Computed values

When BaLa3W8Si8C4 in P4/mmm, no. 123 is calculated with r²SCAN, the bulk modulus is 173 GPa. When TlB2C6 in P6/mmm, no. 191 is calculated with r²SCAN, the bulk modulus is 99 GPa. We ran r²SCAN on Be7HgPo4Te4 in C2, no. 5 and found that its bulk modulus is 52 GPa. When Zr2Si3Te in Cmcm, no. 63 is calculated with r²SCAN, the bulk modulus is 56 GPa. When tetragonal bismuth oxybromide is calculated with r2SCAN+rVV10, the bulk modulus is 44 GPa. We ran r²SCAN on Ta11TcGe24 (tantalum technetium germanide) in C222, no. 21 and found that its bulk modulus is 165 GPa. We ran r²SCAN on Li2HgGaAlS5 in C2, no. 5 and found that its bulk modulus is 48 GPa. When intermetallic ZrIrZn in Cmcm, no. 63 is calculated with r²SCAN, the bulk modulus is 172 GPa.